| crystal | space group | case | functional | remark | result |
|---|---|---|---|---|---|
| Re2KS6 | Fd-3m | - | MACE-MPA-0 (machine-learned potential) | - | lowest zone-center optical phonon frequency (negative if imaginary) -131.8 1/cm |
| Sn2Ge2SeTe3 | - | sheet, -0.8% biaxial strain in its plane | DFT-LDA | - | strain energy 1.102 meV atom⁻¹; average in-plane stress (tensile positive) -0.984 N/m |
| PbHfSr2O6 | Fm-3m | - | GW (G₀W₀@PBE) | - | computed band-gap energy 3.73 eV |
| Al2ScInS6 | Cm | - | MACE-MPA-0+D3(BJ) (machine-learned potential) | - | bulk modulus B0 61 GPa |
| pyrochroite H2MnO2 | P-3m1 | - | PBE+D2 | not the ground state | total magnetic moment per atom 1.00 μB per atom |
| Nb3AsP2 | Cm | Cm order with 42% unlike pairs | DFT (PBEsol) | - | DOS within ~0.4 eV of EF 0.271 states/eV per atom; energy relative to the Cm ordering with 50% unlike pairs 0.099 meV atom⁻¹ |
| MoAs | I41md | - | DFT (PBEsol) | - | lowest zone-center optical phonon frequency (negative if imaginary) 124.9 1/cm |
| PtVTe4 | P2/m | -3% biaxial strain in the (100) plane | PBE+D3(BJ) | - | lattice parameter a 5.846 Å; b lattice parameter 3.719 Å; c-axis lattice parameter 6.632 Å; theoretical density 8.713 g/cm3; ⟨dNN⟩ 2.675 Å; minimum distance from Te to its nearest neighbors 2.665 Å |